Calculated properties

We ran MACE-MPA-0 (machine-learned potential) on CoAuP [F$\bar{4}$3m, cubic] and found that its elastic modulus C$_{11}$ is 196.4 GPa, its elastic modulus C$_{12}$ is 105.9 GPa and its elastic modulus C$_{44}$ is -4.51 GPa.
When tetragonal CaSnN₂ [No. 129] is calculated with DFT (PBEsol) (remark: doubtful: the cell is unstable against strain in DFT), the elastic modulus C$_{11}$ is 73.94 GPa, the elastic modulus C$_{12}$ is 199.7 GPa, the elastic modulus C$_{13}$ is 59.10 GPa, the elastic modulus C$_{33}$ is 217.4 GPa and the elastic modulus C$_{44}$ is 36.65 GPa.
We ran PET-OMAD-S (machine-learned potential) on NbAg$_3$S$_4$ [I$\bar{4}$3m, cubic] (remark: doubtful: the cell is unstable against strain in DFT) and found that its elastic modulus C$_{11}$ is 21.19 GPa, its elastic modulus C$_{12}$ is 86.12 GPa and its elastic modulus C$_{44}$ is 5.99 GPa.
We ran PET-OMat-S (machine-learned potential) on CuTa [P4/nmm, tetragonal] (remark: doubtful: the cell is unstable against strain in DFT) and found that its elastic modulus C$_{11}$ is 126.0 GPa, its elastic modulus C$_{12}$ is 206.2 GPa, its elastic modulus C$_{13}$ is 148.3 GPa, its elastic modulus C$_{33}$ is 222.7 GPa and its elastic modulus C$_{44}$ is 64.99 GPa.
We ran PET-OMAD-S (machine-learned potential) on KBrCl$_2$ [R$\bar{3}$m, rhombohedral] and found that its elastic modulus C$_{11}$ is 9.76 GPa, its elastic modulus C$_{12}$ is 10.71 GPa, its elastic modulus C$_{13}$ is 10.77 GPa, its elastic modulus C$_{33}$ is 17.37 GPa, its elastic modulus C$_{44}$ is -1.75 GPa and its maximum phonon frequency at Γ (simulation cell) is 270.7 cm-1.
When CuPdSi$_2$ [P4/mmm, tetragonal] is calculated with DFT (PBEsol) (remark: doubtful: the cell is unstable against strain in DFT), the elastic modulus C$_{11}$ is 188.1 GPa, the elastic modulus C$_{12}$ is 132.0 GPa, the elastic modulus C$_{13}$ is 135.8 GPa, the elastic modulus C$_{33}$ is 219.2 GPa and the elastic modulus C$_{44}$ is -32.63 GPa.
We ran DFT (PBEsol) on Ga$_2$MnV [F$\bar{4}$3m, cubic] (remark: doubtful: the cell is unstable against strain in DFT) and found that its elastic modulus C$_{11}$ is 138.8 GPa, its elastic modulus C$_{12}$ is 204.0 GPa and its elastic modulus C$_{44}$ is -9.45 GPa.
When Ga$_3$Ge [Fm$\bar{3}$m, cubic] is calculated with DFT (PBEsol), the elastic modulus C$_{11}$ is 56.77 GPa, the elastic modulus C$_{12}$ is 62.81 GPa and the elastic modulus C$_{44}$ is 11.89 GPa.
When Na$_2$Mg$_2$PBi [P4mm, tetragonal] is calculated with PET-MAD-S 1.6 (machine-learned potential), the elastic modulus C$_{11}$ is 69.60 GPa, the elastic modulus C$_{12}$ is 2.34 GPa, the elastic modulus C$_{13}$ is 4.24 GPa, the elastic modulus C$_{33}$ is 23.32 GPa and the elastic modulus C$_{44}$ is 0.04 GPa.
When ZnMg$_3$Ca [I4mm, tetragonal] is calculated with DFT (PBEsol) (remark: doubtful: the cell is unstable against strain in DFT), the elastic modulus C$_{11}$ is 19.54 GPa, the elastic modulus C$_{12}$ is 48.37 GPa, the elastic modulus C$_{13}$ is 31.09 GPa, the elastic modulus C$_{33}$ is 47.51 GPa and the elastic modulus C$_{44}$ is 22.19 GPa.
We ran PET-MAD-S 1.6 (machine-learned potential) on InB$_4$P$_3$As$_2$ [I$\bar{4}$m2, tetragonal] and found that its elastic modulus C$_{11}$ is 236.1 GPa, its elastic modulus C$_{12}$ is 17.05 GPa, its elastic modulus C$_{13}$ is 40.67 GPa, its elastic modulus C$_{33}$ is 102.5 GPa and its elastic modulus C$_{44}$ is -14.69 GPa.
We ran HISS on Co$_3$ScB [Pm$\bar{3}$m, cubic] (remark: doubtful) and found that its elastic modulus C$_{11}$ is 447.2 GPa, its elastic modulus C$_{12}$ is -58.50 GPa and its elastic modulus C$_{44}$ is -241.3 GPa.
We ran SevenNet-0 (machine-learned potential) on PdBaF$_6$ [Fm$\bar{3}$m, cubic] and found that its elastic modulus C$_{11}$ is 46.88 GPa, its elastic modulus C$_{12}$ is 12.44 GPa and its elastic modulus C$_{44}$ is -4.54 GPa.
We ran PET-OMat-S (machine-learned potential) on Pd$_2$InAu [P4/mmm, tetragonal] and found that its elastic modulus C$_{11}$ is 129.8 GPa, its elastic modulus C$_{12}$ is 141.1 GPa, its elastic modulus C$_{13}$ is 113.5 GPa, its elastic modulus C$_{33}$ is 184.0 GPa and its elastic modulus C$_{44}$ is 50.11 GPa.
When In$_2$Pt$_6$N [Fm$\bar{3}$m, cubic] is calculated with HSE06 hybrid DFT (remark: doubtful: the cell is unstable against strain in DFT), the elastic modulus C$_{11}$ is 232.2 GPa, the elastic modulus C$_{12}$ is 194.4 GPa and the elastic modulus C$_{44}$ is -1.66 GPa.
We ran DFT (PBEsol) on NiY2GeO6 [R-3] and found that its elastic modulus C$_{11}$ is 288.4 GPa, its elastic modulus C$_{12}$ is 174.8 GPa, its elastic modulus C$_{13}$ is 88.54 GPa, its elastic modulus C$_{33}$ is 214.4 GPa, its elastic modulus C$_{44}$ is 34.76 GPa and its maximum local spin moment is 1.550 Bohr magnetons.
We ran SevenNet-0 (machine-learned potential) on CaAg2S2 [I4/mmm] (remark: doubtful: the cell is unstable against strain in DFT) and found that its elastic modulus C$_{11}$ is 20.39 GPa, its elastic modulus C$_{12}$ is 126.1 GPa, its elastic modulus C$_{13}$ is 35.11 GPa, its elastic modulus C$_{33}$ is 98.34 GPa and its elastic modulus C$_{44}$ is -65.10 GPa.
We ran WC on Pb2SiO4 [I4/mmm] (remark: doubtful: the cell is unstable against strain in DFT) and found that its elastic modulus C$_{11}$ is 190.9 GPa, its elastic modulus C$_{12}$ is 104.6 GPa, its elastic modulus C$_{13}$ is 63.35 GPa, its elastic modulus C$_{33}$ is 108.9 GPa, its elastic modulus C$_{44}$ is -9.90 GPa and its G$_H$ is 27.89 GPa.
When Pd5In [P4/mmm] is calculated with DFT (PBEsol) (remark: doubtful: the cell is unstable against strain in DFT), the elastic modulus C$_{11}$ is 167.2 GPa, the elastic modulus C$_{12}$ is 193.7 GPa, the elastic modulus C$_{13}$ is 162.2 GPa, the elastic modulus C$_{33}$ is 231.6 GPa and the elastic modulus C$_{44}$ is 75.45 GPa.
When GaAgPt$_2$ [I4/mmm, tetragonal] is calculated with DFT (PBEsol) (remark: doubtful: the cell is unstable against strain in DFT), the elastic modulus C$_{11}$ is 203.9 GPa, the elastic modulus C$_{12}$ is 226.2 GPa, the elastic modulus C$_{13}$ is 178.8 GPa, the elastic modulus C$_{33}$ is 247.4 GPa and the elastic modulus C$_{44}$ is 59.69 GPa.
When Nb$_2$YLaO$_8$ [I$\bar{4}$, tetragonal] is calculated with DFT (PBEsol) (remark: doubtful: the cell is unstable against strain in DFT), the elastic modulus C$_{11}$ is 215.9 GPa, the elastic modulus C$_{12}$ is 128.8 GPa, the elastic modulus C$_{13}$ is 71.80 GPa, the elastic modulus C$_{33}$ is 181.0 GPa and the elastic modulus C$_{44}$ is 32.26 GPa.
When CuPt$_2$As [Fm$\bar{3}$m, cubic] is calculated with PET-OMat-S (machine-learned potential), the elastic modulus C$_{11}$ is 176.5 GPa, the elastic modulus C$_{12}$ is 178.2 GPa and the elastic modulus C$_{44}$ is 49.26 GPa.
We ran DFT (PBEsol) on tetragonal MoTaV₂Ge₂ [No. 99] (remark: doubtful: the cell is unstable against strain in DFT) and found that its elastic modulus C$_{11}$ is 193.6 GPa, its elastic modulus C$_{12}$ is 276.9 GPa, its elastic modulus C$_{13}$ is 146.4 GPa, its elastic modulus C$_{33}$ is 365.8 GPa and its elastic modulus C$_{44}$ is 66.30 GPa.
We ran PET-MAD-S 1.6 (machine-learned potential) on AuLaS$_2$ [R$\bar{3}$m, rhombohedral] and found that its elastic modulus C$_{11}$ is 71.01 GPa, its elastic modulus C$_{12}$ is 30.79 GPa, its elastic modulus C$_{13}$ is 44.52 GPa, its elastic modulus C$_{33}$ is 132.5 GPa and its elastic modulus C$_{44}$ is -6.72 GPa.